Task: estimate the r2SCAN+rVV10 result for Ba2Bi2Cd (space group Cmc21, #36).
Answer: average volume per atom 39.3 Å^3/atom

Q: What does r²SCAN give for La3O6Tb (space group R-3, #148)?
A: The average volume per atom is 17.6 Å^3/atom.